Calculations on AgPtAs [F-43m] with PBEsol yield a density of states within about 0.2 eV of the Fermi energy of 0.468 states/eV per atom, a Fermi-surface average of vF of 7.216 10⁵ m/s, an elastic stiffness coefficient c11 of 135.7 GPa, an elastic stiffness coefficient c12 of 130.2 GPa, an elastic stiffness coefficient c44 of -13.82 GPa and an intraband plasma frequency ωp (isotropic average) of 5.858 eV. With LDA, we obtain for HfVCN [P6̄m2] (on the lattice of HfNbCN) (remark: doubtful: the average over energy may be far from the value at the Fermi level itself, and can even change the other way) a density of states within about 0.2 eV of the Fermi energy of 0.224 states/eV per atom. With r2SCAN, we obtain for HfZr3Zn2 [P4mm] a density of states within about 0.2 eV of the Fermi energy of 0.838 states/eV per atom. Calculations on ScPdGa₅ [P4/mmm] with HISS yield a density of states within about 0.2 eV of the Fermi energy of 0.308 states/eV per atom.